Computed values

With r²SCAN+rVV10, we obtain for ZnSrBaP2 [Cmc21] a mass density of 4.41 g/cm3, a signed distance to the hull of all other phases (positive above) of -5 meV per atom and an E_coh per atom of 3.71 eV atom⁻¹.

Calculations on Cr2Ta2C3 [C2/m] with PBEsol yield a mass density of 11.18 g/cm3, a signed distance to the hull of all other phases (positive above) of 3 meV per atom and an electronic DOS g(EF) of 0.48 per eV per atom.